DFT results

## rhombohedral ordered Ge$_{0.4}$Si$_{0.6}$C (space group R3m)
optB88-vdW results
density of states within about 0.2 eV of the Fermi level: 0.127 states/eV per atom

## PtNi7Ge7Si (space group Cm)
PBEsol results
shortest distance from Ge to its first shell of neighbours: 2.311 Å
longest distance from Ge to its first shell of neighbours: 2.821 Å